DFT results

| formula | system | method | remark | ionization potential (IP) [eV] |
|---|---|---|---|---|
| hafnium trisulfide | ultrathin sheet | HSEsol | - | 6.52 |
| ZrTe2O8 | ultrathin sheet, keeping the ZrMo2O8 lattice | r²SCAN | - | 9.41 |
| GeSb2S4 | sheet | HSE03 | doubtful | 5.07 |
| GeBi2S2Te2 | ultrathin sheet | rSCAN | doubtful | 5.39 |
| Sb6STe8 | sheet | AM05 | - | 4.94 |
| Sn2GeMgO4 | ultrathin sheet, +1.6% uniaxial strain along the shortest lattice vector, other dimensions fixed | GGA-PBEsol | doubtful | 4.64 |
| Sn2ZnO3 | ultrathin sheet, +2% equibiaxial in-plane strain | GGA-PBE | - | 5.08 |
| molybdenum disulfide | ultrathin sheet, +1% equibiaxial in-plane strain | GGA-PBEsol | - | 5.97 |